r²SCAN gives the (001) surface plane of Ga4LaCa2 (No. 71) an E_vac − E_F of 2.73 eV. vdW-DF-cx predicts that Sb2SiTe4 (R-3m) has a net magnetic moment μ of 0.00 μ_B/atom. r²SCAN predicts that inverse Heusler Co2FeAl (F-43m) has a net magnetic moment μ of 1.45 μ_B/atom. When Co2FeAl (Fm-3m) is measured, the saturation moment per atom is 1.32 μB (low temperature compared to Tc, SQUID magnetometry). r²SCAN gives the (001) surface of BaCaSn (Pnma) a specific surface energy of 0.60 J/m². Boltzmann equation in r2SCAN gives Sc2CaTe4 (No. 12) (temperature: 300) a Tr(κ_L)/3 at 300 K from DFT (r2SCAN) and the Boltzmann transport equation of 3.29 W/m·K, a lattice thermal conductivity along the least conductive direction at 300 K (r2SCAN) of 1.99 W/m·K, a r2SCAN Boltzmann-transport lattice thermal conductivity anisotropy (highest/lowest direction) at 300 K of 2.28, a mean relative spectral width of the phonon modes at 300 K from Boltzmann transport theory at the r²SCAN level of 1.97 % and a wave-like tunneling fraction of the lattice thermal conductivity at 300 K from the Boltzmann transport equation with r2SCAN of 3.35 %. HSE06 gives ScInS3 (Fddd) (temperature: 300) a component of the lattice thermal conductivity tensor along c at 300 K (DFT-HSE06, BTE) of 1.27 W/m·K. phonons at Γ and the response to a field (r2SCAN) predicts that LaSrO2Br (No. 63) has an ε_static as supplied to AMSET of 23.7 and an effective phonon energy for polar optical scattering of 23 meV. HSE06 gives α-V2Mg2O7 (No. 14) a calculated band gap E_g of 4.80 eV.